DFT results

LDA run on vacancy-ordered double perovskite cesium zirconium bromide [Fm-3m, no. 225] (remark: doubtful) finished: electron effective mass m* = 1.23 mₑ
vdW-DF3-opt1 run on BePbS2 [Pmc21] finished: electron effective mass m* = 0.53 mₑ
r2SCAN run on BaCdPH [P6_3mc, no. 186] finished: electron effective mass m* = 0.39 mₑ
WC run on Be2SnGeAs4 [I-4] (remark: doubtful) finished: electron effective mass m* = 0.30 mₑ
HSEsol run on Cs2RhF5 [P4/mmm, no. 123] (remark: doubtful) finished: electron effective mass m* = 0.71 mₑ
LAK run on Ag2AlBS4 [I-4, no. 82] finished: electron effective mass m* = 0.33 mₑ
LDA run on MgBiS2I [C2/m, no. 12] finished: electron effective mass m* = 0.30 mₑ
PBEsol run on CsRbKBi [F-43m, no. 216] finished: electron effective mass m* = 0.07 mₑ